1. clean (100) surface of TiN, reaction Ru(EtCp)2 → C14H17Ru* + H* (by C-H scission, on the surface's metal atoms; Ru(EtCp)2 = bis(ethylcyclopentadienyl)ruthenium) at a full inhibitor layer of bis(dimethylamino)dimethylsilane (bound by SiMe2(NMe2)2 → SiC4H12N* + C2H6N*; 1.1 per nm²), 10 Pa gas pressure, 1.78 nm² cell: transition-state theory on optB88-vdW//r2SCAN+rVV10 (remark: not checked against measurements; from a constrained structure, not a true saddle; other bonds change too; with estimated vibrations) log10 of the backward rate constant (s⁻¹) at 250 °C 10.1
2. wurtzite AlN with Ca on 8.33% of the cation sites and Ti on 8.33% of the cation sites, (0001) film at 0% biaxial strain, one quasi-random Al40Ca4Ti4N48 cell, single domain: r2SCAN (remark: the same calculation in r2SCAN+rVV10 missed its lab check) piezoelectric charge constant d33,f of a clamped film, perpendicular to the film plane 5.45 pm/V
3. Zr on W's site in free-standing monolayer 2H-WSe2: r2SCAN+rVV10 + spin-orbit coupling (remark: such values missed their lab check) acceptor level (0/-) above Ev 0.44 eV, acceptor level (0/-) below Ec 0.97 eV, vacuum-referenced (0/-1) charge transition level -4.65 eV, double acceptor level (-/2-) above Ev 1.23 eV, double acceptor level (-/2-) below Ec 0.18 eV, vacuum-referenced (-1/-2) charge transition level -3.86 eV
4. amorphous In-Ga-Zn oxide (In:Ga:Zn = 4:1:1), In atom (bonded to 4 O; 3.06 Å from the defect) at an O vacancy holding one H (charge +1; as H on metal; the missing O was bonded to 3 In and 1 Ga; nearest metals In at 2.1 Å, Ga at 2.2 Å, In at 2.3 Å, In at 2.7 Å and Zn at 3.0 Å): r2SCAN (remark: not checked against measurements; a learned potential made the glass; without the cell's charged background, about 0.2 eV higher per unit of positive charge; with the core hole its sign may differ) ΔEB(In 1s, initial state) with respect to the pristine-film In average 0.49 eV, initial-state In 1s core-level binding energy shift relative to the same atom in the defect-free structure 0.04 eV
5. O-vacancy defect near the interface of an amorphous Al2O3 film on amorphous In3GaZn2O8, 6.7 Å into the amorphous In3GaZn2O8 from interface 2, total charge 0, reaction: the O vacancy + H2 → 2 H on its cations: r2SCAN+rVV10 (remark: one path at one site in one model; an end point may not be fully relaxed; more than one step, with one saddle converged; not checked against measurements) energy of the transition state relative to the final state 0.73 eV
6. gaseous Zr(NMe2)2: ωB97M-V//PBE0-D3(BJ) (remark: spin-contaminated; a ground state's spin is unsure) ET − ES 14.1 kJ/mol
7. silicon (space group Fd-3m) substitutionally doped with indium to 9.2×10²⁰ atoms/cm³ (1.85 atomic percent), periodic neutral impurities, r2SCAN lattice of the undoped host, spin-orbit coupling neglected: TASK on r2SCAN geometries (remark: not checked against measurements; one dopant per cell can't show mixed charge states) free holes per dopant 1
8. surface reaction CoI* → Co* + I* on the Al/Co-terminated CoAl(110) surface: harmonic transition-state theory on r2SCAN+rVV10//rev-vdW-DF2 (remark: the same calculation in rev-vdW-DF2 missed its lab check on barriers; the energy of spin polarization is rev-vdW-DF2's; the program warned about an electronic state; may be too high, as its change with spin is borrowed; no saddle, as the path falls straight to the products; the slab's lower magnetic state isn't used) base-10 logarithm of the forward reaction rate constant in s⁻¹ at 200 °C 10.8, base-10 logarithm of the forward reaction rate constant in s⁻¹ at 300 °C 11.0, base-10 logarithm of the forward reaction rate constant in s⁻¹ at 400 °C 11.2, log₁₀(k_−1/s⁻¹), reverse step, per site with θ = 1 for each reacting adsorbate, T = 300 °C 9.2